Calculated properties

Q: What does HSE06 on r2SCAN geometries give for a Zn atom (bonded to 4 O; 3.96 Å from the defect) at an O vacancy (charge 0; the missing O was bonded to 3 Ga; nearest metals Ga at 1.4 Å, Ga at 1.7 Å, Ga at 1.9 Å, Zn at 3.5 Å and Zn at 3.5 Å) in amorphous oxide with a metal composition of In:Ga:Zn = 1:3:2 (remark: such values missed their lab check; a learned potential made the glass)?
A: The quadrupole coupling C_Q of ⁶⁷Zn is -12.3 MHz.

Task: estimate the LAK on r2SCAN geometries result for a Zn atom (bonded to 4 O; 3.55 Å from the defect) at an O vacancy (charge 0; the missing O was bonded to 2 Ga and 1 Zn; nearest metals Ga at 1.4 Å, Zn at 1.4 Å, Ga at 2.1 Å, Zn at 3.5 Å and Zn at 3.6 Å) in a-InGaZnO₄ obtained at a quenching rate of 3 K ps⁻¹ (remark: such values missed their lab check; a learned potential made the glass).
Answer: quadrupole coupling C_Q of ⁶⁷Zn 26.9 MHz